DFT results

With r2SCAN, we obtain for Sc5Hf3 intermetallic in Pmm2 a shear modulus of 43.8 GPa, a tensile modulus of 110 GPa, a negative ratio of transverse to axial strain of 0.25, a crystallographic density Dx of 6.66 g/cc, a bulk modulus (K) of 72.9 GPa and a Ranganathan–Ostoja-Starzewski anisotropy index of 0.03.

With r2SCAN+U, we obtain for Ba4MnSb3O12 in Im-3m a shear modulus of 81.6 GPa, a tensile modulus of 204 GPa, a negative ratio of transverse to axial strain of 0.25, a crystallographic density Dx of 6.73 g/cc, a bulk modulus (K) of 138 GPa and a Ranganathan–Ostoja-Starzewski anisotropy index of 0.03.

With r2SCAN, we obtain for YScAg4 intermetallic in P4/mmm a shear modulus of 36.7 GPa, a tensile modulus of 96.9 GPa, a negative ratio of transverse to axial strain of 0.32, a crystallographic density Dx of 7.87 g/cc, a bulk modulus (K) of 89.5 GPa and a Ranganathan–Ostoja-Starzewski anisotropy index of 1.5.

Calculations on Pb15TiO17 (lead titanium oxide) in Pmm2 with r2SCAN+rVV10 yield a shear modulus of 21.8 GPa, a tensile modulus of 55.2 GPa, a negative ratio of transverse to axial strain of 0.27, a crystallographic density Dx of 9.25 g/cc, a bulk modulus (K) of 29.1 GPa and a Ranganathan–Ostoja-Starzewski anisotropy index of 5.1.

Calculations on C10H12AgF3N2O2 in P-1 with r2SCAN+rVV10 yield a shear modulus of 5.9 GPa, a tensile modulus of 16.1 GPa, a negative ratio of transverse to axial strain of 0.36, a crystallographic density Dx of 2.13 g/cc, a bulk modulus (K) of 18.4 GPa and a Ranganathan–Ostoja-Starzewski anisotropy index of 4.6.

With r2SCAN+rVV10, we obtain for C10H9NO6Zn in P-1 a shear modulus of 9.9 GPa, a tensile modulus of 26.2 GPa, a negative ratio of transverse to axial strain of 0.32, a crystallographic density Dx of 1.98 g/cc, a bulk modulus (K) of 16.2 GPa and a Ranganathan–Ostoja-Starzewski anisotropy index of 9.3.

Calculations on CrPd2Pt5 intermetallic in I4/mmm with r2SCAN yield a shear modulus of 74.9 GPa, a tensile modulus of 203 GPa, a negative ratio of transverse to axial strain of 0.35, a crystallographic density Dx of 17.2 g/cc, a bulk modulus (K) of 230 GPa and a Ranganathan–Ostoja-Starzewski anisotropy index of 0.27.

With r2SCAN, we obtain for GeRuS in Pmn21 a shear modulus of 107 GPa, a tensile modulus of 259 GPa, a negative ratio of transverse to axial strain of 0.22, a crystallographic density Dx of 7.16 g/cc, a bulk modulus (K) of 151 GPa and a Ranganathan–Ostoja-Starzewski anisotropy index of 0.37.

With r2SCAN, we obtain for Y4Cu3Au intermetallic in Pmm2 a shear modulus of 16.0 GPa, a tensile modulus of 44.8 GPa, a negative ratio of transverse to axial strain of 0.40, a crystallographic density Dx of 6.95 g/cc, a bulk modulus (K) of 74.6 GPa and a Ranganathan–Ostoja-Starzewski anisotropy index of 4.6.

With r2SCAN+rVV10, we obtain for InSiSe3 in P-31m a shear modulus of 18.6 GPa, a tensile modulus of 46.9 GPa, a negative ratio of transverse to axial strain of 0.26, a crystallographic density Dx of 5.05 g/cc, a bulk modulus (K) of 26.0 GPa and a Ranganathan–Ostoja-Starzewski anisotropy index of 4.4.

Calculations on Sr5Fe5O14 in Pmmm with r2SCAN+U yield a shear modulus of 86.4 GPa, a tensile modulus of 218 GPa, a negative ratio of transverse to axial strain of 0.26, a crystallographic density Dx of 5.43 g/cc, a bulk modulus (K) of 151 GPa and a Ranganathan–Ostoja-Starzewski anisotropy index of 0.05.

Calculations on ScCo3Si2 (scandium cobalt silicide) in P6/mmm with r2SCAN yield a shear modulus of 129 GPa, a tensile modulus of 317 GPa, a negative ratio of transverse to axial strain of 0.23, a crystallographic density Dx of 6.12 g/cc, a bulk modulus (K) of 192 GPa and a Ranganathan–Ostoja-Starzewski anisotropy index of 0.08.

With r2SCAN, we obtain for TiCuAuAl in F-43m a shear modulus of 36.8 GPa, a tensile modulus of 102 GPa, a negative ratio of transverse to axial strain of 0.39, a crystallographic density Dx of 9.26 g/cc, a bulk modulus (K) of 153 GPa and a Ranganathan–Ostoja-Starzewski anisotropy index of 6.6.

With r2SCAN, we obtain for WPt6Au intermetallic in P4/mmm a shear modulus of 78.3 GPa, a tensile modulus of 213 GPa, a negative ratio of transverse to axial strain of 0.36, a crystallographic density Dx of 20.7 g/cc, a bulk modulus (K) of 259 GPa and a Ranganathan–Ostoja-Starzewski anisotropy index of 0.31.

Calculations on InSn4Te5 in R-3m with r2SCAN+rVV10 yield a shear modulus of 24.5 GPa, a tensile modulus of 62.5 GPa, a negative ratio of transverse to axial strain of 0.28, a crystallographic density Dx of 6.54 g/cc, a bulk modulus (K) of 46.6 GPa and a Ranganathan–Ostoja-Starzewski anisotropy index of 2.6.

Calculations on Ba2PdBi6 intermetallic in P-3m1 with r2SCAN+rVV10 yield a shear modulus of 8.3 GPa, a tensile modulus of 23.5 GPa, a negative ratio of transverse to axial strain of 0.42, a crystallographic density Dx of 9.48 g/cc, a bulk modulus (K) of 47.9 GPa and a Ranganathan–Ostoja-Starzewski anisotropy index of 2.3.

With r2SCAN+rVV10, we obtain for La4Mn3Sb8 (lanthanum manganese antimonide) in I-42m a shear modulus of 35.2 GPa, a tensile modulus of 88.0 GPa, a negative ratio of transverse to axial strain of 0.25, a crystallographic density Dx of 6.74 g/cc, a bulk modulus (K) of 57.7 GPa and a Ranganathan–Ostoja-Starzewski anisotropy index of 0.48.

With r2SCAN+rVV10, we obtain for SrCa2BiP (strontium calcium bismuth phosphide) in P4/mmm a shear modulus of 28.4 GPa, a tensile modulus of 68.4 GPa, a negative ratio of transverse to axial strain of 0.20, a crystallographic density Dx of 4.06 g/cc, a bulk modulus (K) of 38.5 GPa and a Ranganathan–Ostoja-Starzewski anisotropy index of 0.99.

Calculations on LiBaPO4 in P31c with r2SCAN yield a shear modulus of 21.8 GPa, a tensile modulus of 59.5 GPa, a negative ratio of transverse to axial strain of 0.36, a crystallographic density Dx of 4.03 g/cc, a bulk modulus (K) of 72.9 GPa and a Ranganathan–Ostoja-Starzewski anisotropy index of 6.4.

With r2SCAN, we obtain for Co2Ir intermetallic in Immm a shear modulus of 106 GPa, a tensile modulus of 276 GPa, a negative ratio of transverse to axial strain of 0.30, a crystallographic density Dx of 13.9 g/cc, a bulk modulus (K) of 226 GPa and a Ranganathan–Ostoja-Starzewski anisotropy index of 1.1.

With r2SCAN, we obtain for MgNi4Al3 intermetallic in P4/mmm a shear modulus of 70.9 GPa, a tensile modulus of 183 GPa, a negative ratio of transverse to axial strain of 0.29, a crystallographic density Dx of 5.75 g/cc, a bulk modulus (K) of 143 GPa and a Ranganathan–Ostoja-Starzewski anisotropy index of 1.9.

With r2SCAN, we obtain for Ta6NiRu intermetallic in Pm-3 a shear modulus of 106 GPa, a tensile modulus of 277 GPa, a negative ratio of transverse to axial strain of 0.30, a crystallographic density Dx of 15.6 g/cc, a bulk modulus (K) of 229 GPa and a Ranganathan–Ostoja-Starzewski anisotropy index of 0.70.

Calculations on ZnMn2CrO6 (zinc manganese chromium oxide) in P1 with r2SCAN+U yield a shear modulus of 73.1 GPa, a tensile modulus of 195 GPa, a negative ratio of transverse to axial strain of 0.34, a crystallographic density Dx of 5.42 g/cc, a bulk modulus (K) of 195 GPa and a Ranganathan–Ostoja-Starzewski anisotropy index of 0.89.

With r2SCAN+rVV10, we obtain for SrCoP (strontium cobalt phosphide) in P4/nmm a shear modulus of 30.1 GPa, a tensile modulus of 73.2 GPa, a negative ratio of transverse to axial strain of 0.22, a crystallographic density Dx of 4.54 g/cc, a bulk modulus (K) of 40.0 GPa and a Ranganathan–Ostoja-Starzewski anisotropy index of 2.4.

Calculations on Y4ZnInAl2 intermetallic in R-3m with r2SCAN yield a shear modulus of 37.9 GPa, a tensile modulus of 95.2 GPa, a negative ratio of transverse to axial strain of 0.26, a crystallographic density Dx of 5.09 g/cc, a bulk modulus (K) of 64.9 GPa and a Ranganathan–Ostoja-Starzewski anisotropy index of 2.5.

With r2SCAN, we obtain for Y2ScNi2 intermetallic in C2/m a shear modulus of 26.0 GPa, a tensile modulus of 69.5 GPa, a negative ratio of transverse to axial strain of 0.34, a crystallographic density Dx of 5.36 g/cc, a bulk modulus (K) of 70.3 GPa and a Ranganathan–Ostoja-Starzewski anisotropy index of 0.49.

Calculations on Cs3HSe2O8 in C2/m with r2SCAN yield a shear modulus of 10.2 GPa, a tensile modulus of 26.5 GPa, a negative ratio of transverse to axial strain of 0.30, a crystallographic density Dx of 4.16 g/cc, a bulk modulus (K) of 21.5 GPa and a Ranganathan–Ostoja-Starzewski anisotropy index of 1.0.

With r2SCAN, we obtain for BaZnO2 (barium zinc oxide) in Pnma a shear modulus of 32.8 GPa, a tensile modulus of 86.5 GPa, a negative ratio of transverse to axial strain of 0.32, a crystallographic density Dx of 5.97 g/cc, a bulk modulus (K) of 78.1 GPa and a Ranganathan–Ostoja-Starzewski anisotropy index of 0.18.

With r2SCAN+rVV10, we obtain for Rb3SbS3 in P213 a shear modulus of 8.6 GPa, a tensile modulus of 22.0 GPa, a negative ratio of transverse to axial strain of 0.29, a crystallographic density Dx of 3.38 g/cc, a bulk modulus (K) of 17.2 GPa and a Ranganathan–Ostoja-Starzewski anisotropy index of 0.00.

Calculations on Mg2Pt intermetallic in I4/mcm with r2SCAN yield a shear modulus of 43.3 GPa, a tensile modulus of 109 GPa, a negative ratio of transverse to axial strain of 0.26, a crystallographic density Dx of 7.21 g/cc, a bulk modulus (K) of 76.0 GPa and a Ranganathan–Ostoja-Starzewski anisotropy index of 1.2.

Calculations on Zn2GaCr3Se8 (zinc gallium chromium selenide) in R-3m with r2SCAN yield a shear modulus of 37.4 GPa, a tensile modulus of 96.4 GPa, a negative ratio of transverse to axial strain of 0.29, a crystallographic density Dx of 5.55 g/cc, a bulk modulus (K) of 76.3 GPa and a Ranganathan–Ostoja-Starzewski anisotropy index of 0.41.

Calculations on Sc2S3 in C2/m with r2SCAN yield a shear modulus of 43.2 GPa, a tensile modulus of 105 GPa, a negative ratio of transverse to axial strain of 0.22, a crystallographic density Dx of 2.90 g/cc, a bulk modulus (K) of 61.3 GPa and a Ranganathan–Ostoja-Starzewski anisotropy index of 0.10. In the lab, Sc2S3 (Fddd) shows a density of 2.89 g/cm³ (pycnometer).